Computed values

GdAu₂Si₂ (100) (No. 139), 6.3 Å thick film; GGA-PBEsol; work function 4.45 eV
CoNi₂Cu₂Al₅ (No. 99); r²SCAN; density of states within about 0.2 eV of the Fermi level 0.287 states/eV per atom; largest spin moment on one atom 0.857 μB
VSn₂ (0001) (No. 181), 7.3 Å thick film; PBEsol+DMFT; largest lasting moment of a d shell in the paramagnet 2.942 μB; largest instantaneous moment of a d shell 3.273 μB
Ag₇Al₃ (001) (No. 2), 14.0 Å thick film; N12; density of states within about 0.2 eV of the Fermi level 0.340 states/eV per atom
Ta₂SnSe₄ (No. 8), neutral vacant Se site (Va_Se) (3-fold site), supercell of 35 atoms; r²SCAN; mean outward shift of the defect site's first shell of neighbours -0.078 Å; largest shift of a host atom 2.681 Å
Sc₂AuAg₃ (No. 99); HSEsol; density of states within about 0.4 eV of the Fermi level 0.287 states/eV per atom
LaIrCoSi₂ (No. 119), Zn incorporated on the Co sublattice (Zn_Co), 1 out of 5; MS-PBEl; density of states within about 0.4 eV of the Fermi level 0.493 states/eV per atom
Y₂Ni₂Cu₃ (100) (No. 12), 8.8 Å thick film; BEEF-vdW; work function 3.25 eV